AM05 gives Li6TeO6 (space group R-3) a calculated band gap of 3.64 eV. r2SCAN0 predicts that AlN (space group R3m, #160) (under 7.5 GPa) has a calculated band gap of 6.33 eV. When AlN (phase not stated) at ambient pressure is measured, the band gap is 6.3 eV (5 K).